formula, symmetry, system, observed, method, remark, result
MnFeNi6, P4/mmm, +1.5% biaxial strain in the (100) plane, -, LDA, -, total magnetic moment per atom 1.17 μ_B/atom
ZrSeTe, -, "ultrathin sheet, -3% equibiaxial in-plane strain", -, PBEsol, -, calculated band gap 0.00 eV
Zn₂Sc₂O₅, P6₃/mmc, "(112̄0) biaxial strain, ε = -0.75%", -, PBE, -, strain perpendicular to the (112̄0) plane 0.728 %
Hg₁₁Ga₄P₄Cl₁₆, C2/m, "uniaxial [001] strain of +2%, laterally clamped", -, r2SCAN+D4, -, electron effective mass m* 0.50 m_0
CuAu-ordered InGaSb2, P-4m2, -, -, r2SCAN, -, atomic volume 32.0 Å³ per atom
Nb2TiVSi4, Pmm2, -, -, PBEsol, -, heat of formation -0.44 eV per atom
HfO₂, P4₂/nmc, "(110) biaxial strain, ε = -2%", "unstrained HfO2 (monoclinic, P21/c): highest zone-centre phonon 774 cm⁻¹ (highest Raman-active mode, Raman spectroscopy)", WC, without LO-TO splitting, top zone-centre optical mode 694 1/cm
Ag₂Al₂SeS₃, C2, "(001) biaxial strain, ε = -3%", -, PBEsol, -, cell length a 11.61 Å; unit-cell parameter b 5.487 Å; c-axis lattice parameter 5.922 Å; ρ 4.418 g/cm³; nearest-neighbor distance averaged over all atoms 2.321 Å; smallest first-neighbour distance of silver 2.479 Å